crystal & space group & theory & result \\
\hline
cubic Na6VI8 & Fm-3m & PBEsol+DMFT at 600 K, paramagnetic & maximum root-mean-square z component of the instantaneous local moment in DMFT 3.11 μB; maximum single-axis long-lived local moment of the paramagnetic phase from DMFT 3.0 μB \\
monoclinic AgCuO2 & C2/m & r2SCAN+rVV10 & magnetization M 0.00 μB/atom \\